| Formula | Symmetry | Method | Bulk modulus K [GPa] |
|---|---|---|---|
| CsLuS2 | P63/mmc | r²SCAN+rVV10 | 50 |
| Fe4CaRbAs4 | P4/mmm, No. 123 | r2SCAN | 47 |
| CuHf3O | Cmcm, No. 63 | r2SCAN | 170 |
| ZrSc3Sb4 | Cmmm, No. 65 | r²SCAN+rVV10 | 79 |
| GaDy3S6 | Cmc2_1, No. 36 | r2SCAN | 71 |
| C30H28N2NiS4 | P-1, No. 2 | r²SCAN+rVV10 | 12 |
| Ba3Sr(C2O4)4 | P1 | r2SCAN | 44 |
| Ba2NbO9P2F | P2_1, No. 4 | r2SCAN | 47 |
| Zn3Au2CuHf3 | P-62m, No. 189 | r2SCAN | 146 |
| In5FeLa | P4/mmm, No. 123 | r2SCAN | 60 |
| AgAuZn6 | P-6m2 | r2SCAN | 110 |
| CuRbPS4 | I4/mcm, No. 140 | r²SCAN+rVV10 | 18 |